Within r2SCAN, SrPt2Zn9 in I41/amd is found to have a cell volume per atom of 16 A^3/atom.
Within r2SCAN+rVV10, tetragonal Ga3PtCa in I4mm is found to have a cell volume per atom of 19 A^3/atom.
Within r2SCAN+rVV10, monoclinic Zn3Te2Se in Cc is found to have a cell volume per atom of 26 A^3/atom.
triclinic NbHf7O16 in P1 was studied in r2SCAN0, where its cell volume per atom equals 11 A^3/atom.
Within r2SCAN+rVV10, monoclinic Ce4Te3S4 in C2 is found to have a cell volume per atom of 27 A^3/atom.
monoclinic Gd2CaTe4 in P2/m was studied in r2SCAN, where its cell volume per atom equals 36 A^3/atom.
Mg2RhAg in P4/mmm was studied in r2SCAN+rVV10, where its cell volume per atom equals 16 A^3/atom.
rhombohedral NbInO3 in R-3 was studied in HSE06, where its cell volume per atom equals 19 A^3/atom.